Cu2AlSeS2 (Cc)
functional: DFT-r2SCAN
Cu 3d partial density of states at the Fermi level per eV per Cu atom: 0.68
Al 3p partial density of states at the Fermi level per eV per Al atom: 0.046
Se 4p partial density of states at the Fermi level per eV per Se atom: 0.81
S 3p partial density of states at the Fermi level per eV per S atom: 0.43